1. rock-salt CaO with 8 Zn for Ca in 16 formula units, one quasi-random cell, stress-free: LDA (remark: not checked against measurements) E − [0.5 E(rs-CaO) + 0.5 E(wz-ZnO)] 197.2 meV per formula unit